Formula; Space group; Theory; Average Bader volume of Pt [Å^3]; Average Bader volume of Au [Å^3]; Average Bader volume of Zn [Å^3]
PtAu6Zn; I4/mmm; r²SCAN; 18.0; 17.6; 10.8